compound, space group, system, theory, remark, result
Ti2S2SeTe, "P3m1, no. 156", -, r2SCAN+rVV10, -, wavenumber of the lowest-lying optical phonon at the Brillouin zone centre (negative if imaginary) 31.80 cm^-1
Au2Ag3, "R-3m, no. 166", -, PBEsol, -, wavenumber of the lowest-lying optical phonon at the Brillouin zone centre (negative if imaginary) 33.81 cm^-1
MgPb4S5, "R3m, no. 160", -, r2SCAN, -, wavenumber of the lowest-lying optical phonon at the Brillouin zone centre (negative if imaginary) -25.33 cm^-1
Co2SiGe2, "P-3m1, no. 164", -, PBEsol, -, wavenumber of the lowest-lying optical phonon at the Brillouin zone centre (negative if imaginary) 147.9 cm^-1
CuGeP2, "I-42d, no. 122", +1% biaxial strain parallel to (001), HSE06, -, wavenumber of the lowest-lying optical phonon at the Brillouin zone centre (negative if imaginary) 99.22 cm^-1
AgNCO, "Cmcm, no. 63", +1% biaxial strain parallel to (100), r2SCAN+D3(BJ), -, wavenumber of the lowest-lying optical phonon at the Brillouin zone centre (negative if imaginary) 24.96 cm^-1
CdPbAs2, P-4m2, -, PET-OMAD-S (machine-learned potential), "metallic, and in good metals electrons carry most of the heat; the lattice part leaves out scattering by electrons, so may be too high", wavenumber of the lowest-lying optical phonon at the Brillouin zone centre (negative if imaginary) 35.62 cm^-1; average κ_L at 300 K 5.456 W/m-K; lattice thermal conductivity κ_⊥ (normal to c) at 300 K 5.767 W/m-K; c-axis lattice thermal conductivity at 300 K 4.833 W/m-K; orientation-averaged phonon thermal conductivity at 300 K for isotopically pure material 5.506 W/m-K
TiNiSb, "P4/nmm, no. 129", -, r2SCAN, -, wavenumber of the lowest-lying optical phonon at the Brillouin zone centre (negative if imaginary) 58.76 cm^-1
Hf2CuRh, "P4/mmm, no. 123", -, HSE06, -, wavenumber of the lowest-lying optical phonon at the Brillouin zone centre (negative if imaginary) 73.30 cm^-1
TiMoSiGe, Pmm2, -, PET-OMAD-S (machine-learned potential), -, wavenumber of the lowest-lying optical phonon at the Brillouin zone centre (negative if imaginary) 54.39 cm^-1
CuPSe, "Pmn2_1, no. 31", -, PBEsol, -, wavenumber of the lowest-lying optical phonon at the Brillouin zone centre (negative if imaginary) 83.50 cm^-1; electron-phonon coupling constant λ 0.491; 300 K electron mean free path 5.686 nm
LiCu3O2, "P2, no. 3", -, MACE-MPA-0+D3(BJ) (machine-learned potential), -, wavenumber of the lowest-lying optical phonon at the Brillouin zone centre (negative if imaginary) 55.64 cm^-1
PbSnZn2Te4, "I-4, no. 82", -, r2SCAN, -, wavenumber of the lowest-lying optical phonon at the Brillouin zone centre (negative if imaginary) 27.64 cm^-1
Mn3GaN, Pm-3m, -, PBEsol, "doubtful: the cells may be in different spin or electronic states, so their differences needn't come from the stated change", wavenumber of the lowest-lying optical phonon at the Brillouin zone centre (negative if imaginary) 180.5 cm^-1
BaCuSn3, "I4mm, no. 107", -, PET-OMat-S (machine-learned potential), -, wavenumber of the lowest-lying optical phonon at the Brillouin zone centre (negative if imaginary) 60.63 cm^-1
NbIrCo2, "P4/mmm, no. 123", -, PBEsol, -, "wavenumber of the lowest-lying optical phonon at the Brillouin zone centre (negative if imaginary) 150.5 cm^-1; basal-plane ρ_e-ph at 300 K 12.99 μΩ cm; ρ_c (phonon-limited, 300 K) 10.36 μΩ cm; electron-phonon coupling constant λ 0.244; 300 K electron mean free path 9.834 nm"